Calculated properties

At the optB86b-vdW level, a bilayer of α-In2Se3-type In2S3 (fourfold side down) on α-In2Se3-type In2S3 (fourfold side up) sliding from AcBbA BcCaB to AcBbA CaAbC stacking (under +4% biaxial strain, stacking listed bottom to top, anions in uppercase) (remark: not checked against measurements) shows a strained lattice constant a (fixed at the isolated layer's value at this strain) of 4.038 Å, a Δ(V_vac,top − V_vac,bottom) of -115.9 mV, a switchable 2D polarization (half the absolute change in out-of-plane dipole moment per unit area) of 0.513 pC/m, an interlayer shear strength of 443 MPa, a second-order 2D elastic constant C11 of a single sheet of 59.5 N/m and a second-order 2D elastic constant C12 of a single sheet of 21.6 N/m. According to r²SCAN+rVV10, a bilayer of α-In2Se3-type Al2Se3 (fourfold side down) on α-In2Se3-type Al2Se3 (fourfold side up) sliding from AcBbA BcCaB to AcBbA CaAbC stacking (stacking listed bottom to top, anions in uppercase) (remark: not checked against measurements) has a cell parameter a (kept at the isolated-layer value) of 3.748 Å, an unsigned potential step across a free-standing α-In2Se3-type Al2Se3 layer on this lattice of 1.949 V, a Δ(V_vac,top − V_vac,bottom) of -15.4 mV, a switchable 2D polarization (half the absolute change in out-of-plane dipole moment per unit area) of 0.068 pC/m, an interlayer binding energy of 14.84 meV/Å² and an interlayer shear strength of 265 MPa. According to optB86b-vdW, a bilayer of H-MoSTe (S-Mo-Te from the bottom) sliding from AbA BcB to AbA CaC stacking (stacking listed bottom to top, anions in uppercase) (remark: not checked against measurements) has a cell parameter a (kept at the isolated-layer value) of 3.339 Å. At the r²SCAN+rVV10 level, a bilayer of GaSe-type Ga2SSe (S-Ga-Ga-Se from the bottom) on GaSe sliding from AbbA BaaB to AbbA CbbC stacking (sites labeled bottom to top, uppercase for anions and lowercase for cations, strained to the same lattice parameter) (remark: not checked against measurements) shows a lattice constant a of 3.706 Å, a GaSe layer biaxial strain of -1.19 %, a biaxial strain of the GaSe-type Ga2SSe (S-Ga-Ga-Se from the bottom) layer of 1.15 %, a magnitude of the electrostatic potential step across a lone GaSe-type Ga2SSe layer on this lattice of 0.219 V, a Δ(V_vac,top − V_vac,bottom) of 6.5 mV and a switchable 2D polarization (half the absolute change in out-of-plane dipole moment per unit area) of 0.029 pC/m. According to r²SCAN+rVV10, a bilayer of SnSSe (Se-Sn-S from the bottom) on GaSe sliding from AbbA BcA to AbbA CaB stacking (sites lettered from the bottom, anions in capitals, strained to a common lattice) (remark: not checked against measurements) has a lattice constant a of 3.744 Å, a GaSe layer biaxial strain of -0.19 %, a biaxial strain in the SnSSe layer (Se-Sn-S from the bottom) of 0.21 %, an unsigned potential step across a free-standing SnSSe layer on this lattice of 0.302 V, a Δ(V_vac,top − V_vac,bottom) of 44.6 mV and a switchable 2D polarization (half the absolute change in out-of-plane dipole moment per unit area) of 0.198 pC/m.